Mg2CdHgSe4 (Pm), +1.5% biaxial strain in the (100) plane / DFT-LDA / calculated smallest direct gap: 0.702 eV
NbCoSn half-Heusler / rSCAN / calculated smallest direct gap: 1.524 eV
cadmium(II) oxide (CdO) (P3m1) / B3PW91 / calculated smallest direct gap: 1.365 eV [experimental value: CdO (Fm-3m): smallest direct gap 2.22 eV (polycrystal, optical, degenerate n-type, annealed at 800 C, Burstein-shifted, photocurrent spectroscopy)]
lutetium digermanate (Lu<sub>2</sub>Ge<sub>2</sub>O<sub>7</sub>) (C2/m) / GGA-PBEsol / calculated smallest direct gap: 3.752 eV
MgAcGeBr (R-3m), P = 1.5 GPa / DD-PBE0 / calculated smallest direct gap: 1.551 eV
KNaGe2H6 (Pm) / HSE / calculated smallest direct gap: 2.938 eV
O1-NiO2 (P-3m1), +0.75% uniaxial strain along [1-100] / HSE06+D3(BJ) / calculated smallest direct gap: 2.535 eV
ZrAuIn (F-43m) / HSE / calculated smallest direct gap: 0.883 eV
Ca2SrHf2O7 (I4/mmm) / r²SCAN / calculated smallest direct gap: 4.394 eV
Zn<sub>4</sub>InGaO<sub>7</sub> (P6<sub>3</sub>/mmc), under biaxial strain of -3.6% in the (11-20) plane, other dimensions fixed / HSE / calculated smallest direct gap: 3.001 eV
Cd4S2SeTe (Amm2) / r²SCAN / calculated smallest direct gap: 0.764 eV
rubidium hexafluorobromate(V) (RbBrF<sub>6</sub>) (R-3m) / HSE / calculated smallest direct gap: 5.400 eV
LiInSeTe (R3m) / HSE / calculated smallest direct gap: 1.833 eV
Sn<sub>2</sub>F<sub>3</sub>Br (Cmcm) / r2SCAN+SOC / calculated smallest direct gap: 3.091 eV
carborundum (SiC) (P4<sub>2</sub>/mnm) / DD-RSH-CAM / calculated smallest direct gap: 4.048 eV [experimental value: SiC (3C, F-43m): smallest direct gap 6.0 eV (298 K)]
PbTiF<sub>6</sub> (Fm-3m) / HISS / calculated smallest direct gap: 5.988 eV
cristobalite-like boron orthophosphate, P = 12 GPa / HSE03 / calculated smallest direct gap: 10.59 eV
PtS (P42/mmc), -2.4% biaxial strain in the (110) plane / HSE / calculated smallest direct gap: 1.954 eV / energy relative to the unstrained cell: 10.93 meV/atom / mean in-plane stress, positive in tension: -3.889 GPa [experimental value: PtS (tetragonal, B17, P42/mmc): band gap 0.64 eV (polycrystal, thermal gap, p-type)]
BeZnGe2As4 (I-4), +2.25% shear strain between [100] and [001] / HSE / calculated smallest direct gap: 1.487 eV / energy relative to the unstrained cell: 2.114 meV/atom / shear stress: 1.420 GPa
CaAlGaSe<sub>4</sub> (Ama2) / HSE / calculated smallest direct gap: 3.415 eV
KLi<sub>6</sub>BiO<sub>6</sub> (R-3m) / HSE / calculated smallest direct gap: 3.328 eV
AuP2 (P21/c) / GGA-PBEsol / calculated smallest direct gap: 0.365 eV
ordered CdS<sub>0.6</sub>Se<sub>0.4</sub> (R3m) / HSE / calculated smallest direct gap: 1.611 eV
silicon ditelluride (SiTe<sub>2</sub>) (Fdd2) / HSE / calculated smallest direct gap: 1.989 eV
ordered Al<sub>0.25</sub>In<sub>0.75</sub>P<sub>0.75</sub>Sb<sub>0.25</sub> (Pm) / r2SCAN+SOC / calculated smallest direct gap: 0.594 eV
ordered Mg<sub>0.5</sub>Zn<sub>0.5</sub>S<sub>0.5</sub>Se<sub>0.5</sub> (P-4m2), under biaxial strain of +3% in the (001) plane / r²SCAN / calculated smallest direct gap: 2.539 eV
aluminium niobate (AlNbO<sub>4</sub>) (Cmmm), uniaxially strained by +3% along [100] / DD-PBE0 / calculated smallest direct gap: 3.158 eV
Fr<sub>2</sub>KH<sub>3</sub> (I4/mmm) / HSE / calculated smallest direct gap: 3.162 eV
BeS (P-3m1), -3% biaxial strain in the (0001) plane, other dimensions held / DFT-LDA / calculated smallest direct gap: 4.740 eV
ordered Sn<sub>0.75</sub>Ge<sub>0.25</sub>O (Pm) / rev-vdW-DF2 / calculated smallest direct gap: 1.984 eV
SSb2SeTe (P21/m), biaxially strained by +3% in the (010) plane / HSEsol / calculated smallest direct gap: 0.858 eV
Tl<sub>3</sub>TeCl (C2/m) / DFT-LDA / calculated smallest direct gap: 0.625 eV